Simulation summary

We ran rev-vdW-DF2//r²SCAN+rVV10 on the reaction O-SiH(NMe2)2* → O-SiH2(NMe2)* + MeN=CH2 (β-hydride elimination; following O-H* + SiH(NMe2)3 → O-SiH(NMe2)2* + HNMe2; the grafted Si is bonded to one O of the surface) on low-cristobalite SiO2(101) with 4.9 single silanol groups per square nanometre (slab model with a 1.63 nm² lateral cell) (remark: not checked against measurements) and found that its reaction energy (to the separated products) is 2.16 eV, its reaction energy (to the separated products, at the best site found) is 1.90 eV, its reaction energy (to the adsorbed products, before desorption) is 1.51 eV and its desorption energy of the gaseous product is 0.64 eV. When the reaction CHC* → C2* + H* on Co/Si-terminated CoSi(100) precovered with 13.7 Si per nm² (1.17 nm² cell) is calculated with RPBE//rev-vdW-DF2 (remark: not checked against measurements; the surface itself rearranges; the layer rearranges into a higher form than its reference, and a lower one may exist), the reaction energy (each species adsorbed separately) is 0.63 eV. When MoO(NH2)* dissociation to MoO(NH)* and H* on the Mo/N termination of β-Mo2N(001) is calculated with RPBE//rev-vdW-DF2 (remark: this method puts whole depositions too far uphill), the reaction energy (each species adsorbed separately) is 0.03 eV. When the surface reaction CH3C(CH2)(CH3)N_ads → CH3C(CH3)N_ads + CH2_ads over Mo(321) is calculated with optB88-vdW//rev-vdW-DF2 (remark: not checked against measurements), the reaction energy (each species adsorbed separately) is 0.27 eV. We ran rev-vdW-DF2//r²SCAN+rVV10 on the reaction Si(nBu)(OH)3 → C4H11O3Si* + H* (by O-H scission; Si(nBu)(OH)3 = butyltrihydroxysilane) on clean Ru(0001) surface (1.01 nm² of surface per supercell) (remark: not checked against measurements) and found that its reaction energy (from the separated reactants to the adsorbed products, with the surface annealed) is -2.09 eV. When the reaction Zr-O + HCl → Zr-Cl + H-O of one molecule with one Zr-O bond in amorphous ZrO2 (at one 2.18 Å bond picked as typical, with the attacked Zr bonded to 7 O, and the leaving O to 3 Zr at angles of 102° and 103° to the bond) is calculated with r²SCAN on r²SCAN+rVV10 geometries (remark: the same calculation in r2SCAN+rVV10 missed its lab check on reaction energies; a learned potential made the glass; other bonds change too; the search is unsure in glasses with a metal; the molecule splits at another bond first; the attacked bond doesn't fully break), the reaction energy (from the free gas and the empty glass, negative if favourable) is 1.36 eV. We ran RPBE//rev-vdW-DF2 on the reaction CHC* → CH* + C* on Si-terminated hexagonal MoSi2(10-11) (remark: not checked against measurements) and found that its reaction energy (each species adsorbed separately) is 0.21 eV. When the reaction O-H* + MoOCl4 → O-MoOCl3* + HCl at a full inhibitor layer of ethanol (bound by EtOH + OH* → C2H5O* + H2O; 5.4 per nm²), less one molecule per cell, on amorphous Al2O3 with 7.2×10¹⁴ OH/cm² (1.11 nm² of surface per supercell) is calculated with HSE06-D3(BJ)//r²SCAN+rVV10 (remark: not checked against measurements; one patch of a glass that a learned potential made; the slab has a lower form), the reaction energy (from the separated reactants to the adsorbed products) is 0.33 eV and the reaction energy (from the separated reactants to the separated products) is -0.21 eV. We ran HSE06-D3(BJ)//r²SCAN+rVV10 on the reaction O-H* + Hf(NMe2)4 → O-Hf(NMe2)3* + HNMe2 (Hf(NMe2)4 = tetrakis(dimethylamido)hafnium) at a full inhibitor layer of trichloro(propyl)silane (bound by Si(nPr)Cl3 + H* → SiC3H7Cl2* + HCl; 2.5 per nm²) on amorphous HfO2 with 6.7×10¹⁴ OH/cm² (1.19 nm² of surface per supercell) (remark: not checked against measurements; a surface atom is drawn up, over an unknown barrier; one patch of a glass that a learned potential made; other bonds change too; the separated products may be too high) and found that its reaction energy (from the separated reactants to the separated products) is -1.47 eV. When bond scission in cyclo[CH(SiH2)CHCHCHCH]* giving (Cp)* and SiH2* on the Si-terminated (210) facet of TiSi (cell edges b < c < a) is calculated with r²SCAN+rVV10//rev-vdW-DF2 (remark: not checked against measurements), the reaction energy (each species adsorbed separately) is -0.46 eV. When the etch step (*Si)SiH3 + H(g) → *Si• + SiH4(g) (H• breaking the last Si-Si back bond) on H-covered Si(111) with one adatom bound to each topmost Si (simulation box with 1.15 nm² in-plane area) is calculated with HSE06-D3(BJ)//r²SCAN+rVV10 with a CCSD(T) cluster correction (remark: not checked against measurements), the reaction energy (from the separated reactants to the separated products) is -0.94 eV, the reaction energy (from the separated reactants to the adsorbed products, before desorption) is -1.15 eV and the desorption energy of the gaseous product is 0.21 eV. We ran optB88-vdW//rev-vdW-DF2 on F ligand loss on Al/Ni-terminated NiAl(110) (Al(CH3CH(CH2)CH3)F2* → Al(CH3CH(CH2)CH3)F* + F*) (remark: this method puts whole depositions too far uphill) and found that its reaction energy (each species adsorbed separately) is 0.77 eV.